{"compound": "SrCu2SiS4", "space_group": "I-42m", "method": "PET-OMAD-S (machine-learned potential)", "enthalpy of formation [eV atom⁻¹]": -0.92}
{"compound": "B19 WIr", "system": "+1.5% (100) biaxial strain", "method": "PBEsol", "remark": "without LO-TO splitting", "highest optical phonon frequency at Γ [cm^-1]": 185}
{"compound": "tetragonal In₄SbPBi₂", "space_group": "I-4", "method": "PBEsol", "atomic volume [Å^3/atom]": 33.5}
{"compound": "Ag2ZnVTe4", "space_group": "I-4", "method": "PBEsol", "magnetic moment [μ_B/atom]": 0.12}